Calculated properties

r2SCAN meta-GGA run on CaScPt2Al [I-4m2], neutral H interstitial, 25-atom cell finished: largest displacement magnitude among host-lattice atoms = 0.074 Å
r2SCAN meta-GGA run on LaSrAsSe [R3m], phosphorus substitutional on selenium, 1 in 7 (remark: doubtful) finished: total spin magnetic moment of the cell = 0.499 μ_B, highest spin moment of any atom = 0.081 μ_B